{"compound": "Ag1 Au1 S2", "space_group": "P2_1/c, No. 14", "method": "r2SCAN", "formation energy [eV/atom]": -0.10}